monoclinic HfO2 [P21/c], N on O's site next to Ti on Hf's site, charge 0, spin 1/2, on the O site with 3 Hf at a mean 2.08 Å, about C1 symmetry, nucleus: Hf with 6 O at 2.04 to 2.24 Å and 1 N at 2.16 Å, 2.16 Å from the atom with the most spin by DD-PBE0 on HSE06 geometries (remark: hardly checked against measurements for such a metal; this charge is never the stable one; the isotropic part lacks core polarization) → isotropic component of the ¹⁷⁷Hf hyperfine tensor -18.1 MHz, ¹⁷⁷Hf anisotropic hyperfine parameter b (A∥ = a + 2b) 1.24 MHz